According to PET-OMAD-S (machine-learned potential), γ-MoC (space group P-6m2) (remark: without LO-TO splitting) has a top zone-centre optical mode of 590 1/cm.
According to HSE06@PBE, rhombohedral B2AsSb (space group R3m) (uniaxial strain ε = +1.5% along [0001]) has a computed band-gap energy of 1.20 eV.